Formula  Space group  Case  Theory  Surface energy [J/m2]
CuMgInTe$_3$ (copper magnesium indium telluride)  #20  (301) slab  r2SCAN+rVV10  0.5